First-principles data

At the r2SCAN+rVV10 level, a vacuum-separated Hf0.5Zr0.5O2 (110) slab containing 8 cation planes and constructed from the non-centrosymmetric orthorhombic structure (space group Pca2_1) (polar axis: c, cation order: alternating Hf/Zr planes, biaxial strain: +1.5%, adsorbates: none) (remark: not checked against measurements) shows a polar displacement in the film's middle as a share of the bulk's (along the bulk's direction) of 98 %, a polar displacement of the cations relative to the anions in the film's middle (in-plane magnitude) of 0.269 Å and a polar displacement of the cations relative to the anions in the film's middle (out-of-plane magnitude) of 0.000 Å. According to r2SCAN+rVV10, a vacuum-separated HfO2 (111) slab containing 4 cation planes and constructed from the non-centrosymmetric orthorhombic structure (space group Pca2_1) (polar axis along c, clean surfaces) (remark: not checked against measurements) has a polar displacement in the film's middle as a share of the bulk's (along the bulk's direction) of 73 %, a polar displacement of the cations relative to the anions in the film's middle (in-plane magnitude) of 0.214 Å and a polar displacement of the cations relative to the anions in the film's middle (toward the positive face) of 0.065 Å.